When a (010)-oriented surface of VMoGe<sub>4</sub> (P2<sub>1</sub>/m, no. 11) (3.4 Å film) is calculated with r2SCAN meta-GGA (remark: doubtful: it includes the strain energy of another functional's geometry), the E<sub>surf</sub> is 1.6 J/m2.

When a (001)-oriented surface of FeSb<sub>2</sub> (Pnnm, no. 58) (4.7 Å film) is calculated with MACE-MPA-0 (machine-learned potential), the E<sub>surf</sub> is 0.9 J/m2.

When the (11-20) surface of TaNbC2 (P-6m2) (6.1 Å film) is calculated with RPBE (remark: doubtful: it includes the strain energy of another functional's geometry), the E<sub>surf</sub> is 2.5 J/m2.

We ran revPBE+D3(BJ) on a (100)-oriented surface of Li<sub>2</sub>AgSb (Cmcm, no. 63) (8.1 Å film) (remark: doubtful: it includes the strain energy of another functional's geometry) and found that its E<sub>surf</sub> is 0.8 J/m2.

When a (11-20)-oriented surface of AgInSn (P3m1, no. 156) (8.7 Å film) is calculated with DFT-LDA (remark: doubtful: it includes the strain energy of another functional's geometry), the E<sub>surf</sub> is 0.6 J/m2.

When a (11-20)-oriented surface of TaNbN<sub>2</sub> (P-6m2, no. 187) (7.4 Å film) is calculated with PET-OMAD-S (machine-learned potential), the E<sub>surf</sub> is 3.0 J/m2.

We ran PET-OMAD-S (machine-learned potential) on a (11-20)-oriented surface of TlGaPAs (P3m1, no. 156) (10.2 Å film) and found that its E<sub>surf</sub> is 0.4 J/m2.

When a (010)-oriented surface of W<sub>4</sub>Mo (Fmmm, no. 69) (6.7 Å film) is calculated with r2SCAN meta-GGA (remark: doubtful: it includes the strain energy of another functional's geometry), the E<sub>surf</sub> is 3.6 J/m2.

We ran DFT (PBE) on a (10-10)-oriented surface of hexagonal Laves phase Be<sub>2</sub>V (7.5 Å film) (remark: doubtful: it includes the strain energy of another functional's geometry) and found that its E<sub>surf</sub> is 3.2 J/m2.

We ran r2SCAN meta-GGA on a (010)-oriented surface of Co<sub>2</sub>AsSb (Cm, no. 8) (5.5 Å film) (remark: doubtful: it includes the strain energy of another functional's geometry) and found that its E<sub>surf</sub> is 1.4 J/m2.

When the (010) surface of HfTiSi2 (P21/m) (7.4 Å film) is calculated with DFT (PBE), the E<sub>surf</sub> is 1.8 J/m2.

We ran MACE-MPA-0+D3(BJ) (machine-learned potential) on the (110) surface of zinc-blende MgSe (F-43m) (6.3 Å film) and found that its E<sub>surf</sub> is 0.7 J/m2.